Hf2TiN (Immm, orthorhombic) by HSE06 → calculated E_gap 0.00 eV
CdZn4Se3Te2 (Imm2, orthorhombic) by HSE06 → calculated E_gap 1.83 eV
SnZnO2 (001) (P-1, triclinic), 4.4 Å film by HSE06 → calculated E_gap 3.19 eV
Y2AuAg3 (P4mm, tetragonal) by HSE06 → calculated E_gap 0.00 eV
Li6TaNbO8 (P-1, triclinic) by PBEsol → calculated E_gap 2.40 eV
Sn2SSe3 (Pmn2_1, orthorhombic), 2D sheet, 1 layer by HSEsol → calculated E_gap 1.52 eV
OsTlO3 (R-3), (10-11) surface, 9.0 Å film by HSE06 → calculated E_gap 0.67 eV
Tl2ReCl6 (111) (Fm-3m, cubic), 16.9 Å film by HISS (remark: not the ground state) → calculated E_gap 3.52 eV